{"formula": "Ru(0001), with a quarter layer of O in hcp hollows (2×2)", "case": "band of the antisymmetric N-C stretch of CH3 bonded to N (the higher in wavenumber of 2 such; 2 modes per cell) at the reacting site after the step Ti(NMe2)4 → Ti(NMe2)3* + NMe2*, 1.0 nm² cell", "xc": "r²SCAN+rVV10", "remark": "such values missed their lab check in r2SCAN+rVV10; the product may have lower forms", "harmonic wavenumber (intensity-weighted mean) [cm-1]": 1162, "harmonic wavenumber with D in place of H [cm-1]": 1153}
{"formula": "zinc blende BN", "case": "B vacancy defect complexed with O on the N site (VB–ON), net charge -1, electron spin 1/2, roughly Cs local symmetry", "xc": "PBEsol on HSE06 geometries", "net spin on all the B atoms [electrons]": 0.02, "net spin on all the N atoms [electrons]": 0.98, "net spin on all the O atoms [electrons]": 0.00}
{"formula": "amorphous In-Ga mixed oxide with a molar In-to-Ga ratio of 1:1", "case": "O atom (bonded to 2 In and 1 Ga; 3.41 Å from the defect) at an O vacancy holding one H (charge +1; as H on metal; the missing O was bonded to 3 In and 1 Ga; nearest metals In at 2.0 Å, In at 2.1 Å, Ga at 2.4 Å, In at 2.6 Å and In at 3.8 Å)", "xc": "HSE06 on r²SCAN geometries", "remark": "such values missed their lab check; a learned potential made the glass", "quadrupole coupling C_Q of ¹⁷O [MHz]": 5.32}
{"formula": "O/Mo(110) (2×1), 0.5 ML in threefold hollow sites", "case": "band of the bend of NH bonded to two Mo and N (the lower in wavenumber of 2 such; one mode per cell) at the reacting site after the step N2H4 → NHNH2* + H* (N2H4 dissociates at a bond to H), simulation cell of 1.1 nm²", "xc": "rev-vdW-DF2", "remark": "not checked against measurements; the product may have lower forms", "infrared intensity (per cell, field normal to the surface) [km/mol]": 0.0}
{"formula": "Si0.5Ge0.5(100)-(2×1), with one Cl on each dimer atom", "case": "Cl atom (bonded to Si of the surface; Cl-surface Si 2.06 Å) of reacted Cl2 (split into 2 × Cl (on Si)), coverage 0.82 per nm²", "xc": "r²SCAN+rVV10", "remark": "one random arrangement of the alloy; other products may be lower", "height above the adsorbate-free surface's top heavy atom [Å]": 0.1}
{"formula": "the third transition state in the aqueous cleavage of the Si-N bond of SiF3-NHSi(NH2)3 (a cluster model of silicon nitride) by water", "case": "3 further explicit waters, in pure water, associative path; at this point: H transfer", "xc": "B3LYP-D4/C-PCM", "Si-N distance (bond to the leaving group) [Å]": 1.788, "magnitude of the imaginary frequency [cm-1]": 844}
{"formula": "interstitial H in amorphous In-Ga-Zn-O with an In:Ga:Zn atomic ratio of 1:3:6", "case": "average over samples", "xc": "HSE06 (relaxed in HSE06) + transition-state theory with r²SCAN prefactors", "remark": "a learned potential made the glass; the activation energy is too high, to judge by measurements", "log10 of the defect's diffusivity in cm²/s (charge +1, at 100 °C)": -16.3}
{"formula": "diamond cubic Si", "sg": "Fd-3m, no. 227", "case": "interstitial Ni atom complexed with a substitutional In impurity (Ni_i–In_Si), net magnetization 1 μB (q = 0), 0 μB (q = -1), metastable geometry for q = -1", "xc": "DD-r²SCAN", "remark": "such values missed their lab check", "vertical emission energy if radiative (electron capture at charge 0) [eV]": 0.35, "vertical photoionization energy (electron release from charge -1) [eV]": 0.52, "vertical emission energy if radiative (hole capture at charge -1) [eV]": 0.63, "vertical photoionization energy (hole release from charge 0) [eV]": 0.80}
{"formula": "monoclinic ZrO2", "sg": "P21/c", "case": "Ni on Zr's site, charge -2, spin 1, about C1 symmetry, nucleus: O with 2 Zr at 2.01 to 2.09 Å and 1 Ni at 2.11 Å, 2.11 Å from the atom with the most spin", "xc": "PBEsol on HSE06 geometries", "isotropic ¹⁷O hyperfine coupling a [MHz]": -22.2, "axial ¹⁷O hyperfine coupling b (A∥ = a + 2b) [MHz]": -5.17, "quadrupole coupling eQVzz/h of ¹⁷O [MHz]": -2.27, "net spin on the atom (in its Voronoi cell) [electrons]": 0.059}
{"formula": "the reaction Rh(CH2CHCH2)(CO)2* → Rh(CH2CHCH)(CO)2* + H* on Al/Rh-terminated RhAl(110) precovered with 5.9 CH3 per nm²", "case": "1.01 nm² cell", "xc": "RPBE//rev-vdW-DF2", "remark": "the barrier may be too high, as the path starts above the reactants' lowest state; the layer rearranges into a higher form than its reference, and a lower one may exist", "energy of the transition state relative to the gas-phase reactant [eV]": 2.04, "energy of the transition state less that on the clean surface, both relative to the gas [eV]": 2.16}
{"formula": "initially unmodified, bare monoclinic WO3(001) in which 2.8 O per square nanometre have each given way to 2 F", "case": "cell area 1.08 nm²", "xc": "r²SCAN+rVV10", "mean Bader charge (added F bonded to 1 W) [e]": -0.60, "mean F-W bond length (added F bonded to 1 W) [Å]": 1.856}
{"formula": "4H-SiC", "case": "vanadium on the Si site complexed with Cl on the C site, 4H polytype, charge -1, spin 3/2, on the hexagonal site of C and the hexagonal site of Si, about Cs symmetry, nucleus: Si with 4 C at 1.85 to 1.90 Å, 2.78 Å from the atom with the most spin, mean of 2 alike", "xc": "PBEsol on HSE06 geometries", "net spin on the atom (in its Voronoi cell) [electrons]": 0.066}
{"formula": "the aqueous cleavage of the Si-N bond of Si(NHSiH3)(NH2)2-NH2 (a cluster model of silicon nitride) by HF with HCl", "case": "3 further explicit waters, etchant at 1 mol/L, its parts already together, associative path", "xc": "PBE0-D3(BJ)/SMD//B3LYP-D4", "remark": "this method missed its lab check; ωB97M-V's Si-N barriers are far below those from measured etch rates", "Gibbs energy barrier at 25 °C (largest rise from the reactants or any minimum reached first) [kJ/mol]": 33.0, "log10 of the Eyring rate per bond in s⁻¹ (25 °C, 1 mol/L of preassociated etchant)": 7.0}
{"formula": "Q³ α-cristobalite SiO2(101) surface (4.9 SiOH nm⁻²)", "case": "band of the bend of OH bonded to Si (mixed with the wag of CH2 bonded to C and N; the higher in wavenumber of 2 such; one mode per cell) at the reacting site after the step O-H* + SiMe3(NC4H8) → O-SiMe2(NC4H8)* + CH4, simulation cell of 1.6 nm²", "xc": "r²SCAN+rVV10", "remark": "not checked against measurements; the product may have lower forms", "infrared intensity (per cell, field normal to the surface) [km/mol]": 22}
{"formula": "rutile TiO2", "case": "Mn on the Ti site (MnTi), overall spin moment 4 μB when the defect charge is +1, 3 μB when it is 0", "xc": "HSE06", "remark": "the same atoms are lower as another defect; depends on the cell's size; the host also self-traps holes; such energies were too low in their lab check", "vertical photoionization energy (hole release from charge +1) [eV]": 1.46}
{"formula": "AlN(0001)-(2×2):H with N adatoms", "case": "reaction Ga(C2H5)3(g) + H* → Ga(C2H5)2* + C2H6(g) (exchange with a surface group; the molecule's C atom bonds to the surface group's H atom, and the rest of the molecule stays on the surface) at a surface N adatom, surface supercell of 1.00 nm²", "xc": "r²SCAN+rVV10", "remark": "not checked against measurements; a higher saddle may lie on the way; a lower path may exist; the saddle covers only a later part of the step", "activation barrier (from the start of the path) [eV]": 1.40, "transition-state energy (relative to the separated reactants) [eV]": -0.91}
{"formula": "GaN(10-10), with one F on each top Ga and one H on each top N, after adsorbing 2.0 HF per nm²", "case": "0.99 nm² cell", "xc": "r²SCAN+rVV10", "number of broken back bonds in the cell": 0}
{"formula": "Ga3AlP4", "sg": "P-43m", "case": "Li on Ga's site, an ordered alloy, with the pure elements as reservoirs", "xc": "rev-vdW-DF2 with HSE06 band edges", "remark": "not checked against measurements", "formation energy with Fermi level in mid gap [eV]": 0.92, "most stable charge with Fermi level in mid gap [e]": -2}
{"formula": "a single Bi adatom on Ti(0001)", "xc": "transition-state theory on PBEsol", "remark": "the same calculation in r2SCAN+rVV10 missed its lab check on barriers; the saddle is unconfirmed; the program warned about an electronic state; only a scale, as the barrier is under 3 kT", "rate per path of hopping in the easiest direction (25 °C) [s⁻¹]": 2.5e+11, "rate per path of hopping in the easiest direction (100 °C) [s⁻¹]": 3.4e+11, "rate per path of hopping in the easiest direction (250 °C) [s⁻¹]": 4.8e+11, "rate per path of hopping in the easiest direction (400 °C) [s⁻¹]": 5.8e+11}
{"formula": "bilayer of WSiGeN4 (N-Si-N-W-N-Ge-N from the bottom) on WSiGeN4 (N-Ge-N-W-N-Si-N from the bottom) in AbBcBbA BaAcAaB stacking", "case": "bottom-up stacking notation, uppercase anions", "xc": "rev-vdW-DF2", "remark": "not checked against measurements", "valence band maximum relative to the vacuum above [eV]": -5.674, "conduction band minimum relative to the vacuum above [eV]": -4.045}
{"formula": "cubic Y2O3", "case": "Zn on the Y site (ZnY), charge -2, spin 1/2, on the Y site with 6 O at a mean 2.28 Å, about C1 symmetry, nucleus: Y with 6 O at 2.29 to 2.32 Å, 3.12 Å from the atom with the most spin", "xc": "DD-PBE0 on HSE06 geometries", "remark": "this charge is never the stable one; the isotropic part lacks core polarization", "isotropic ⁸⁹Y hyperfine coupling a [MHz]": -26.3, "axial ⁸⁹Y hyperfine coupling b (A∥ = a + 2b) [MHz]": -1.59}
{"formula": "reaction SiH2I2* → SiHI2* + H* on Si-terminated CoSi2(111) precovered with 1.8 PF3 per nm²", "case": "A = 1.12 nm²", "xc": "RPBE//rev-vdW-DF2", "remark": "not checked against measurements", "reaction energy (each species adsorbed separately) [eV]": -0.75}
{"formula": "reaction of the F⁻ anion with Hf(OH)F2–OHf(OH)3 (model compound for HfO2) that cleaves the Hf–O linkage in water", "case": "with 3 extra explicit water molecules and 1 M etchant, route where the new group first attaches to the metal", "xc": "PBE0-D3(BJ)/SMD//B3LYP-D4", "remark": "this method missed its lab check; includes the metal's uptake of water; the metal may hold too few waters; forms with a further bridge, which can be much lower, were left out", "Gibbs energy of the reactant complex relative to the separated reactants (25 °C) [kJ/mol]": -65.1, "Gibbs energy of the first transition state relative to the separated reactants (Hf-F forms, 25 °C) [kJ/mol]": -51.7, "Gibbs energy of the intermediate relative to the separated reactants (with the bond whole and a new group other than water on the metal, 25 °C) [kJ/mol]": -130.7, "Gibbs energy of the second transition state relative to the separated reactants (Hf-O breaks, 25 °C) [kJ/mol]": -63.7, "Gibbs energy of the product complex relative to the separated reactants (25 °C) [kJ/mol]": -88.8}
{"formula": "Ta2C", "sg": "P-3m1, no. 164", "case": "vacancy-assisted Ge migration, substitutional on the Ta site, paired with V_Ta", "xc": "optB86b-vdW on r²SCAN geometries", "remark": "not checked against measurements", "solute-vacancy binding energy (positive if they attract) [eV]": 1.52}